DFT results

With r2SCAN, we obtain for cubic Lu2Si2O7 (#227) (+1% [110] uniaxial strain) (remark: doubtful) a directionally averaged hole effective mass (harmonic mean) of 1.343 mₑ.

With BLYP, we obtain for rhombohedral YZnGaO4 (#160) (+1.6% biaxial strain parallel to (10-10)) (remark: doubtful) a directionally averaged hole effective mass (harmonic mean) of 1.721 mₑ.

Calculations on BaSrNF (R3m) with PBEsol (remark: doubtful) yield a directionally averaged hole effective mass (harmonic mean) of 3.876 mₑ.

With PBE, we obtain for tetragonal YNbO4 (#115) a directionally averaged hole effective mass (harmonic mean) of 1.466 mₑ.

Calculations on InAl3O6 (R3) with vdW-DF yield a directionally averaged hole effective mass (harmonic mean) of 2.496 mₑ.

With PBE, we obtain for orthorhombic TaNbO5 (#26) (+3% biaxial strain parallel to (010), zero out-of-plane strain) (remark: doubtful) a directionally averaged hole effective mass (harmonic mean) of 5.446 mₑ.

With PBE, we obtain for monoclinic Zn4SbB3O10 (#8) (remark: doubtful) a directionally averaged hole effective mass (harmonic mean) of 2.775 mₑ.

Calculations on monoclinic HfZrSn2S8 (#12) with GLLB-SC yield a directionally averaged hole effective mass (harmonic mean) of 0.792 mₑ.